Calculated properties

Formula & Space group & System & Functional & Remark & Result \\
\hline
zinc-blende indium(III) arsenide & - & point defect $\mathrm{Mo_{i}}$ & DD-RSH-CAM & a lower state may be missing; a charge may not be stable; this method missed its lab check on levels & ZPL energy for electron capture by the +2 charge state 0.33 eV; relaxation energy for electron capture in charge state +2 0.21 eV; avg. phonon energy (e⁻ capture at q = +2) 21 meV; lower bound on the electron–phonon coupling strength (Huang–Rhys S) for electron capture at defect charge +2 9.7; classical barrier for nonradiative electron capture in the +2 charge state 0.02 eV \\
β-silicon nitride & - & point defect $\mathrm{Sc_{Si}}$ & DD-RSH-CAM & a lower state may be missing; this method missed its lab check on levels & ZPL energy for electron capture by the 0 charge state 5.58 eV; relaxation energy for electron capture in charge state 0 0.95 eV; avg. phonon energy (e⁻ capture at q = 0) 87 meV; lower bound on the electron–phonon coupling strength (Huang–Rhys S) for electron capture at defect charge 0 11.0; classical barrier for nonradiative electron capture in the 0 charge state 5.61 eV; emission peak energy for radiative electron capture in charge state 0 4.63 eV \\
3C-silicon carbide & - & point defect $\mathrm{Ti_{i}}$ & HSE06 & a lower state may be missing; this method missed its lab check on levels & zero-phonon line for hole capture in charge state +2 1.20 eV; relaxation energy for hole capture in charge state +2 0.24 eV; mean phonon energy of the q → q + 1 hole-capture transition with q = +2 94 meV; lower bound to the Huang-Rhys S factor for hole capture at a centre in charge state +2 2.5; ΔE$_{b}$ (classical, nonradiative hole capture, q = +2) 0.97 eV; peak emission energy E$_{em}$ for hole capture at charge +2 (if radiative) 0.96 eV \\
indium gallium zinc oxide & R3m & point defect $\mathrm{Na_{Ga}}$ & r²SCAN with HSE06 band edges + a polaron self-interaction correction & - & ZPL energy for electron capture by the -1 charge state 1.39 eV; relaxation energy for electron capture in charge state -1 0.91 eV; avg. phonon energy (e⁻ capture at q = -1) 46 meV; lower bound on the electron–phonon coupling strength (Huang–Rhys S) for electron capture at defect charge -1 19.7; classical barrier for nonradiative electron capture in the -1 charge state 0.06 eV \\
cuprite (copper(I) oxide) & - & point defect $\mathrm{Si_{O}}$ & HSE06 & - & ZPL energy for electron capture by the 0 charge state 1.10 eV; relaxation energy for electron capture in charge state 0 0.77 eV \\
cubic diamond (carbon) & - & point defect $\mathrm{Te_{C}}$ & DD-RSH-CAM & - & zero-phonon line for hole capture in charge state +1 3.32 eV; relaxation energy for hole capture in charge state +1 0.57 eV; mean phonon energy of the q → q + 1 hole-capture transition with q = +1 95 meV; lower bound to the Huang-Rhys S factor for hole capture at a centre in charge state +1 6.0; ΔE$_{b}$ (classical, nonradiative hole capture, q = +1) 3.29 eV; peak emission energy E$_{em}$ for hole capture at charge +1 (if radiative) 2.75 eV \\
boron carbide & Cm & point defect $\mathrm{Ni_{i}}$ & r²SCAN with HSE06 band edges & a lower state may be missing & ZPL energy for electron capture by the +1 charge state 2.71 eV; relaxation energy for electron capture in charge state +1 0.19 eV; avg. phonon energy (e⁻ capture at q = +1) 88 meV; lower bound on the electron–phonon coupling strength (Huang–Rhys S) for electron capture at defect charge +1 2.2; classical barrier for nonradiative electron capture in the +1 charge state 8.40 eV; PL band width W(300 K) for electron capture by the +1 state 0.31 eV \\
ferroelectric LN & R3c & point defect $\mathrm{Mg_{i}}$ & DD-RSH-CAM & a lower state may be missing; the guest may have taken a host atom's site; this method missed its lab check on levels & zero-phonon line for hole capture in charge state +1 5.24 eV; relaxation energy for hole capture in charge state +1 1.03 eV; mean phonon energy of the q → q + 1 hole-capture transition with q = +1 88 meV; lower bound to the Huang-Rhys S factor for hole capture at a centre in charge state +1 11.7; ΔE$_{b}$ (classical, nonradiative hole capture, q = +1) 4.32 eV; peak emission energy E$_{em}$ for hole capture at charge +1 (if radiative) 4.21 eV \\
silicon carbodiimide nitride & Aea2 & point defect $\mathrm{B_{i}}$ & HSE06 & a lower state may be missing; this method missed its lab check on levels & zero-phonon line for hole capture in charge state 0 2.94 eV; relaxation energy for hole capture in charge state 0 1.89 eV; mean phonon energy of the q → q + 1 hole-capture transition with q = 0 103 meV; lower bound to the Huang-Rhys S factor for hole capture at a centre in charge state 0 18.3; ΔE$_{b}$ (classical, nonradiative hole capture, q = 0) 0.15 eV \\
monoclinic ZrO2 & P21/c & Mn on Zr's site & HSE06 & this method missed its lab check on levels & zero-phonon line for hole capture in charge state -2 2.74 eV; relaxation energy for hole capture in charge state -2 1.40 eV; mean phonon energy of the q → q + 1 hole-capture transition with q = -2 58 meV; lower bound to the Huang-Rhys S factor for hole capture at a centre in charge state -2 24.1; ΔE$_{b}$ (classical, nonradiative hole capture, q = -2) 0.32 eV; peak emission energy E$_{em}$ for hole capture at charge -2 (if radiative) 1.33 eV \\
anatase (titania) & - & point defect $\mathrm{Br_{O}}$ & r²SCAN with HSE06 band edges & this method missed its lab check on levels & zero-phonon line for hole capture in charge state +2 1.83 eV; relaxation energy for hole capture in charge state +2 1.56 eV; mean phonon energy of the q → q + 1 hole-capture transition with q = +2 27 meV; lower bound to the Huang-Rhys S factor for hole capture at a centre in charge state +2 58.6; ΔE$_{b}$ (classical, nonradiative hole capture, q = +2) 0.01 eV \\
ZB gallium(III) arsenide & - & point defect $\mathrm{Pb_{Ga}}$ & r²SCAN with HSE06 band edges & this method missed its lab check on levels & zero-phonon line for hole capture in charge state 0 1.20 eV; relaxation energy for hole capture in charge state 0 0.14 eV; mean phonon energy of the q → q + 1 hole-capture transition with q = 0 26 meV; lower bound to the Huang-Rhys S factor for hole capture at a centre in charge state 0 5.3; ΔE$_{b}$ (classical, nonradiative hole capture, q = 0) 2.10 eV; PL band width W(300 K) for hole capture by the 0 state 0.20 eV \\